Simulation summary

Calculations on the reaction Ru(EtCp)2 → C14H17Ru* + H* (by C-H scission; Ru(EtCp)2 = bis(ethylcyclopentadienyl)ruthenium) at a full inhibitor layer of (dimethylamino)trimethylsilane (bound by SiMe3(NMe2) + H* → SiC3H9* + C2H7N; 2.7 per nm²), less one molecule per cell, on amorphous MoO₃ slab with a surface OH density of 4.1 per nm², modeling the native oxide on molybdenum (1.46 nm² surface unit cell, gas-phase pressure of 10 Pa) with transition-state theory on optB88-vdW//r²SCAN+rVV10 (remark: not checked against measurements; a lower path may exist; a surface atom is drawn up, over an unknown barrier; from a constrained structure, not a true saddle; one patch of a glass that a learned potential made; the product can fall back, so it assumes a further step that takes 1 s; with estimated vibrations) yield a log10 of the net rate per site in s⁻¹, ignoring competing reactions (150 °C) of -12.9, a log10 of the net rate per site in s⁻¹, ignoring competing reactions (250 °C) of -11.0 and a log10 of the net rate per site in s⁻¹, ignoring competing reactions (350 °C) of -11.4.
With transition-state theory on optB88-vdW//r²SCAN+rVV10, we obtain for the reaction [C8H17O3P]H* + HfCl4 → [C8H17O3P]HfCl3* + HCl at a full inhibitor layer of octylphosphonic acid (bound by OctPO3H2 + OH* → PC8H18O3* + H2O; 4.1 per nm²) on amorphous SiO₂ surface with an OH density of 4.1 nm⁻² (1.45 nm² surface unit cell, gas-phase pressure of 10 Pa) (remark: not checked against measurements; a chelated product may be lower; a higher saddle may lie on the way; from a constrained structure, not a true saddle; one patch of a glass that a learned potential made; the separated products may be too high; the slab has a lower form; the top may be a constrained point on the way into the layer; with estimated vibrations) a log10 of the net rate per site in s⁻¹, ignoring competing reactions (150 °C) of -0.7, a log10 of the net rate per site in s⁻¹, ignoring competing reactions (250 °C) of -0.7 and a log10 of the net rate per site in s⁻¹, ignoring competing reactions (350 °C) of -0.6.
With transition-state theory on optB88-vdW//r²SCAN+rVV10, we obtain for the reaction Ru(acac)3 → C15H20O6Ru* + H* (by C-H scission; Ru(acac)3 = tris(acetylacetonato)ruthenium) on bare Co(0001) (1.47 nm² cell, gas at 10 Pa) (remark: r2SCAN+rVV10 missed its lab check on sticking probabilities; a higher saddle may lie on the way; assumes that the H is carried off; crowded by its periodic images; the adsorbed molecule has a nearly broken bond; with estimated vibrations) a log10 of the net rate per site in s⁻¹, ignoring competing reactions (150 °C) of -0.5, a log10 of the net rate per site in s⁻¹, ignoring competing reactions (250 °C) of 1.8, a log10 of the net rate per site in s⁻¹, ignoring competing reactions (350 °C) of 3.3 and a log10 of the net rate per site in s⁻¹, ignoring competing reactions (450 °C) of 3.2.
Calculations on the reaction Ru(chd)(CO)3 → Ru(CO)3* + chd* (Ru(chd)(CO)3 = tricarbonyl(1,3-cyclohexadiene)ruthenium) at a full inhibitor layer of butanethiol (bound by BuSH → C4H9S* + ½ H2; 6.1 per nm²) on bare Cu(111) slab (1.48 nm² surface unit cell, gas-phase pressure of 10 Pa) with transition-state theory on r²SCAN+rVV10 (remark: not checked against measurements; a surface atom is drawn up, over an unknown barrier; from a constrained structure, not a true saddle; its electronic state is in doubt; the final products' energy is unknown; the top may be a constrained point on the way into the layer; with estimated vibrations) yield a log10 of the net rate per site in s⁻¹, ignoring competing reactions (150 °C) of -44.0, a log10 of the net rate per site in s⁻¹, ignoring competing reactions (250 °C) of -35.9 and a log10 of the net rate per site in s⁻¹, ignoring competing reactions (350 °C) of -30.4.
With transition-state theory on rev-vdW-DF2//r²SCAN+rVV10, we obtain for the reaction C8H17S* → C8H16 + SH* at a full inhibitor layer of 1-octanethiol (bound by OctSH → C8H17S* + ½ H2; 5.9 per nm²) on bare Mo(110) slab (1.54 nm² supercell) (remark: r2SCAN+rVV10 missed its lab check on layers' densities and losses; a higher saddle may lie on the way; with estimated vibrations) a log10 of the net rate per site in s⁻¹, ignoring competing reactions (150 °C) of -8.5, a log10 of the net rate per site in s⁻¹, ignoring competing reactions (250 °C) of -4.3, a log10 of the net rate per site in s⁻¹, ignoring competing reactions (350 °C) of -1.5 and a log10 of the net rate per site in s⁻¹, ignoring competing reactions (450 °C) of 0.6.
Calculations on the reaction C4H12NOSi* + H* → C4H13NOSi at a full inhibitor layer of bis(dimethylamino)dimethylsilane (bound by SiMe2(NMe2)2 + H* → SiC4H12N* + C2H7N; 2.8 per nm²) on wurtzite CoO(0001) with 5.7 bridging OH per nm² (a model of cobalt's native oxide) (1.40 nm² cell) with transition-state theory on HSE06-D3(BJ)//r²SCAN+rVV10 (remark: r2SCAN+rVV10 missed its lab check on layers' densities and losses; the saddle may be that of another motion) yield a log10 of the net rate per site in s⁻¹, ignoring competing reactions (150 °C) of -13.4, a log10 of the net rate per site in s⁻¹, ignoring competing reactions (250 °C) of -7.2, a log10 of the net rate per site in s⁻¹, ignoring competing reactions (350 °C) of -3.5 and a log10 of the net rate per site in s⁻¹, ignoring competing reactions (450 °C) of -1.1.
Calculations on the reaction O-H* + Ru(EtCp)2 → O-Ru(EtCp)* + EtCpH (Ru(EtCp)2 = bis(ethylcyclopentadienyl)ruthenium) at a full inhibitor layer of pyridine (bound by pyridine → pyridine*; 1.9 per nm²), less one molecule per cell, on disordered RuO₂ layer on Ru(0001), with 3.8 OH per nm² (a model of ruthenium's native oxide) (1.57 nm² surface unit cell, gas-phase pressure of 10 Pa) with transition-state theory on rev-vdW-DF2//r²SCAN+rVV10 (remark: not checked against measurements; its electronic state is in doubt; one patch of a glass that a learned potential made; with estimated vibrations) yield a log10 of the net rate per site in s⁻¹, ignoring competing reactions (150 °C) of -10.8, a log10 of the net rate per site in s⁻¹, ignoring competing reactions (250 °C) of -8.1 and a log10 of the net rate per site in s⁻¹, ignoring competing reactions (350 °C) of -6.9.
With transition-state theory on r²SCAN+rVV10, we obtain for the reaction Ru(cymene)(chd) → Ru(cymene)* + chd* (Ru(cymene)(chd) = (1,3-cyclohexadiene)(p-cymene)ruthenium) at a full inhibitor layer of bis(dimethylamino)dimethylsilane (bound by SiMe2(NMe2)2 → SiC4H12N* + C2H6N*; 1.1 per nm²) on clean TiN(100) surface (1.78 nm² surface unit cell, gas-phase pressure of 10 Pa) (remark: not checked against measurements; a by-product's leaving isn't counted; a spectator ligand has slipped on or left its metal; an unconfirmed saddle; other bonds change too; the product can fall back, so it assumes a further step that takes 1 s; with estimated vibrations) a log10 of the net rate per site in s⁻¹, ignoring competing reactions (150 °C) of -18.9, a log10 of the net rate per site in s⁻¹, ignoring competing reactions (250 °C) of -16.5 and a log10 of the net rate per site in s⁻¹, ignoring competing reactions (350 °C) of -16.0.